Calculations on the ligand transfer F* + AlCl(CH3)2 → Cl* + AlF(CH3)2, which hands Cl to a top Zn atom (originally bonded to 5 F; already with 1 Cl in place of as many F) on ZnF2(110) slab (A = 1.65 nm² per surface cell) with rev-vdW-DF2//r²SCAN+rVV10 (remark: not checked against measurements) yield a net reaction energy including product desorption, relative to the separated reactants, for the lowest-energy surface form found of -0.50 eV.
Calculations on the reaction Ga-O + HBr → Ga-Br + H-O of one molecule with one Ga-O bond in amorphous phase of InGaZnO4 (local geometry of one site picked for a low-energy final state: 1.91 Å bond from the attacked Ga (5 O ligands) to the leaving O (bound to 3 Ga, angles to the bond 125° and 131°)) with PBE0-D3(BJ) on r²SCAN+rVV10 geometries (remark: the same calculation in r2SCAN+rVV10 missed its lab check on reaction energies; a learned potential made the glass; other bonds change too; the search is unsure in glasses with a metal; the molecule falls apart with no barrier; includes a lasting rearrangement of the glass) yield a reaction energy relative to the gas-phase molecule and the pristine glass (negative = exothermic) of -0.64 eV.
With RPBE//rev-vdW-DF2, we obtain for the surface reaction SiBr2Cl2* → SiBr2Cl* + Cl* over ZrSi2(021), Si-terminated, axes c < a < b (remark: not checked against measurements) a ΔrE for separately adsorbed species of -1.22 eV.
With r²SCAN+rVV10//rev-vdW-DF2, we obtain for the elementary step CH3CNCH(CH2)CH2* + * → CH2CH(CH2)N* + CH3C* on Al-terminated NiAl(100) (remark: not checked against measurements) a ΔrE for separately adsorbed species of -0.71 eV.
Calculations on RhCl(PF3)* → RhCl* + PF3* on Rh(100) with rev-vdW-DF2 (remark: this method puts whole depositions too far uphill) yield a ΔrE for separately adsorbed species of -0.11 eV.
With RPBE//r²SCAN+rVV10, we obtain for the reaction F* + H* → HF(g) (recombinative desorption) at facing atoms of two dimer rows (Si-F and Ge-H) on otherwise clean Si(001)-2×1 (2.36 nm² cell) (remark: not checked against measurements; a bare dimer is flat rather than buckled in some state; a state with two lone dangling bonds may have a lower, spin-polarized form) a reaction energy with products at infinite separation of 1.67 eV.
Calculations on the reaction Cu(hfac)(cod)* + O* → Cu(hfac)* + cyclo[CH(O)CH2CH2CHCHCH2CH2CH]* on Cu(111) (cod: 1,5-cyclooctadiene, hfac: hexafluoroacetylacetonate) with r²SCAN+rVV10//rev-vdW-DF2 (remark: this method puts whole depositions too far uphill) yield a ΔrE for separately adsorbed species of 0.14 eV.
Calculations on the etch step (*N)2(*NH)SiCl + HF(g) + H2O(g) → (*N)2SiClF···*NH2 + H2O(g) (HF adding across the Si-N back bond (to *NH), with H2O as the proton's relay) on β-Si3N4(0001) with 6.0 × 10¹⁴ NH2/cm² and 6.0 × 10¹⁴ NH/cm² (1.50 nm² slab model) with HSE06-D3(BJ)//r²SCAN+rVV10 with a ωB97M-V cluster correction (remark: not checked against measurements; other bonds change too) yield a reaction energy from separated reactants to separated products of -0.98 eV.